Computed values

[mBJ] anti-Ruddlesden-Popper Sr4Sb2O: mean electron mass = 0.29 electron masses
[LDA] WSi3C4 (space group P3m1), +2.25% equibiaxial strain in (0001): density of states within about 0.4 eV of the Fermi level = 0.192 states/eV per atom
[MACE-MPA-0+D3(BJ) (machine-learned potential)] ordered GaTe0.5Se0.5 (space group P3m1), [11-20] axis strained uniaxially by -1.6%: energy relative to the unstrained cell = 1.368 meV/atom, uniaxial stress, positive in tension = -1.023 GPa
[GGA-PBEsol] Fe3AlSi (space group Pm-3m): energy of formation = 0.47 eV per atom